N12-SX run on InCsSe3 [#9], constrained to the CsAlSe3 lattice finished: computed band gap = 2.64 eV
r2SCAN+rVV10 run on Ir2Sb3N [#4] finished: computed band gap = 0.00 eV
hybrid DFT (HSE06) run on Pb2H3Cl [#164], constrained to the Pb2H3Br lattice finished: computed band gap = 0.61 eV
PBE0 run on Zn4HgS2Te3 [#160], (0001) plane strained biaxially by +1% finished: computed band gap = 0.98 eV